Task: estimate the SCAN result for InAlGa2As2P2 (space group Pm).
Answer: E_mix (ref. InGa3As2P2 and InAl3As2P2, both Pmm2) 0.514 meV atom⁻¹